Calculations on an In atom (bonded to 5 O; 3.77 Å from the defect) at an O vacancy (charge +2; the missing O was bonded to 1 In, 1 Ga and 1 Zn; nearest metals In at 2.4 Å, Zn at 2.5 Å, Ga at 3.0 Å, Ga at 3.4 Å and Zn at 3.8 Å) in amorphous InGaZnO4 of low density (4.75 g/cm³) with DFT-r2SCAN (remark: not checked against measurements; a learned potential made the glass; includes a lasting rearrangement of the glass; without the cell's charged background, about 0.2 eV higher per unit of positive charge; with the core hole its sign may differ) yield an initial-state In 1s core-level binding energy shift relative to the In average in the defect-free film of 0.11 eV and an initial-state chemical shift of the In 1s XPS binding energy from the same atom's defect-free value of -0.09 eV.